DFT results

| Compound | Space group | Case | Theory | Result |
|---|---|---|---|---|
| InAl3P3Sb | Pmm2 | +3% biaxial strain in the (001) plane, other dimensions held | LDA | energy relative to the unstrained cell 20.60 meV/atom; mean in-plane stress, positive in tension 4.472 GPa |
| Ba4Hf3O10 | I4/mmm | +0.75% shear strain between [100] and [001] | PET-OMat-S (machine-learned potential) | energy relative to the unstrained cell 0.176 meV/atom; shear stress 0.478 GPa |
| Cu2GeSSe2 | Cmc2_1 | +1.2% biaxial strain in the (010) plane | vdW-DF-C09 | energy relative to the unstrained cell 2.172 meV/atom; mean in-plane stress, positive in tension 1.334 GPa |
| YLu3Zr2P6 | Amm2 | +0.75% biaxial strain in the (010) plane | PET-OMAD-S (machine-learned potential) | energy relative to the unstrained cell 1.666 meV/atom; mean in-plane stress, positive in tension 1.808 GPa |